{"formula": "Ge1 Pb3 Te4", "sg": "Pm-3m", "xc": "r²SCAN+rVV10", "K_0 [GPa]": 46}
{"formula": "Bi12 Rh4 Sr1", "sg": "Im-3", "xc": "r²SCAN+rVV10", "K_0 [GPa]": 81}
{"formula": "O1 Pr1 Sb1 Zn1", "sg": "P4/nmm", "xc": "r2SCAN", "K_0 [GPa]": 68}
{"formula": "Ba2 Ir1 O5", "sg": "Pnma", "xc": "r²SCAN+rVV10", "K_0 [GPa]": 98}
{"formula": "CuBS2", "sg": "I-42d", "xc": "r²SCAN+rVV10", "K_0 [GPa]": 127}
{"formula": "CdSe2O5", "sg": "C2/c", "xc": "r²SCAN+rVV10", "K_0 [GPa]": 44}
{"formula": "mitrofanovite Pt3Te4", "sg": "R-3m", "xc": "r²SCAN+rVV10", "K_0 [GPa]": 66}
{"formula": "Ni3B", "sg": "Pnma", "xc": "PBEsol", "K_0 [GPa]": 256}
{"formula": "As1 Cd1 P1 Si1", "sg": "I2_12_12_1", "xc": "r²SCAN+D4", "K_0 [GPa]": 77}
{"formula": "Sb3 Sr5", "sg": "P6_3/mcm", "xc": "r2SCAN", "K_0 [GPa]": 33}
{"formula": "Ge1 Ti2", "sg": "P-62m", "xc": "r2SCAN", "K_0 [GPa]": 141}
{"formula": "Ag2 Al3 Ca1", "sg": "P6/mmm", "xc": "r2SCAN", "K_0 [GPa]": 81}
{"formula": "In1 La5 Te4", "sg": "I4/m", "xc": "r²SCAN+rVV10", "K_0 [GPa]": 56}
{"formula": "Li2Ba4Cd3As6", "sg": "Cmcm", "xc": "r²SCAN+rVV10", "K_0 [GPa]": 47}
{"formula": "Mg1 N2 Zr1", "sg": "P6_3/mmc", "xc": "r2SCAN", "K_0 [GPa]": 186}
{"formula": "B1 Ta1 W1", "sg": "Cmcm", "xc": "r2SCAN", "K_0 [GPa]": 309}
{"formula": "In1 Lu1 O3", "sg": "P6_3cm", "xc": "r²SCAN+rVV10", "K_0 [GPa]": 170}
{"formula": "La4 Mg1 Mo2 O12", "sg": "P-1", "xc": "r²SCAN+U", "K_0 [GPa]": 107}
{"formula": "Br1 F2 Nd1", "sg": "R-3m", "xc": "r²SCAN+rVV10", "K_0 [GPa]": 45}
{"formula": "Ba2 Ge2 Se5", "sg": "Pnma", "xc": "r²SCAN+rVV10", "K_0 [GPa]": 29}
{"formula": "lithium monoboride (LiB)", "sg": "R-3m", "xc": "r²SCAN+rVV10", "K_0 [GPa]": 39, "measured": "LiB (P63/mmc): bulk modulus = 48 GPa"}
{"formula": "Hf1 O15 Pb5 Ti4", "sg": "Cm", "xc": "r²SCAN+U", "K_0 [GPa]": 83}
{"formula": "Ag2 Hg1 Se4 Si1", "sg": "I-42m", "xc": "PBEsol", "K_0 [GPa]": 56}
{"formula": "Ba3 Pb2 S7", "sg": "P2_1/c", "xc": "r²SCAN+rVV10", "K_0 [GPa]": 33}